Formula  Symmetry  Method  Result
BaCa₆O(PO₄)₄  R3̄m, rhombohedral  DFT-r2SCAN  mean Bader charge (Ba) 1.71 e; mean Bader charge (Ca) 1.63 e; mean Bader charge (P) 3.87 e; mean Bader charge (O) -1.59 e
Sc₃Rh₂Ga  P4/mmm, tetragonal  DFT-r2SCAN  mean Bader charge (Sc) 1.53 e; mean Bader charge (Rh) -1.68 e; mean Bader charge (Ga) -1.24 e